Calculated properties

r²SCAN predicts that a dilute Sn dopant in barium titanium copper arsenide BaTiCuAs2 (I-4m2) (remark: it replaces Ba; with a chemical potential of -2.31 eV for the replaced atom) has a solution energy relative to the elemental solute of 0.50 eV. r²SCAN gives a dilute Mo dopant in lanthanum iridium silicide LaIrSi (P2_13) (remark: it replaces Si; with a chemical potential of -1.7 eV for the replaced atom) a solution energy relative to the elemental solute of 1.77 eV. r2SCAN+rVV10 gives a dilute Fe dopant in La3TiBi5 intermetallic (P6_3/mcm) (remark: it replaces Ti; with a chemical potential of -0.76 eV for the replaced atom) a solution energy relative to the elemental solute of 1.22 eV. r²SCAN predicts that a dilute Mg dopant in hafnium titanium nitride HfTi3N4 (Pm-3m) (remark: it replaces Ti; with a chemical potential of -2.13 eV for the replaced atom) has a solution energy relative to the elemental solute of -1.14 eV. r²SCAN gives a dilute Mn solute in BaAu2 (P6/mmm) (remark: it replaces Au; with a chemical potential of -0.87 eV for the replaced atom) a solution energy relative to the elemental solute of 0.45 eV. r2SCAN+rVV10 predicts that a dilute Co dopant in pyrite-type platinum dibismuthide (Pa-3) (remark: it replaces Pt; with a chemical potential of -0.8 eV for the replaced atom) has a solution energy relative to the elemental solute of 0.85 eV. r²SCAN predicts that a dilute Si dopant in titanium oxide Ti6O (P-31c) (remark: it replaces Ti; with a chemical potential of -0.03 eV for the replaced atom) has a solution energy relative to the elemental solute of -0.31 eV. r²SCAN gives a dilute Sr dopant in CoRu intermetallic (Pmma) (remark: it replaces Ru; with a chemical potential of 0.0 eV for the replaced atom) a solution energy relative to the elemental solute of 3.74 eV. r²SCAN gives a dilute Mn dopant in NiPtZn3Sn2 intermetallic (P6_3/mmc) (remark: it replaces Zn; with a chemical potential of -0.17 eV for the replaced atom) a solution energy relative to the elemental solute of -0.19 eV. r²SCAN predicts that a dilute Si dopant in TaRu7 intermetallic (P-6m2) (remark: it replaces Ru; with a chemical potential of 0.0 eV for the replaced atom) has a solution energy relative to the elemental solute of -0.99 eV. r²SCAN gives a dilute O solute on C's site in V2GaC (P63/mmc) (remark: with a chemical potential of -1.49 eV for the replaced atom) a solution energy relative to the elemental solute of -3.33 eV. r²SCAN predicts that a dilute Cu dopant in Heusler YPd2Sn (remark: it replaces Y; with a chemical potential of -1.8 eV for the replaced atom) has a solution energy relative to the elemental solute of 0.39 eV.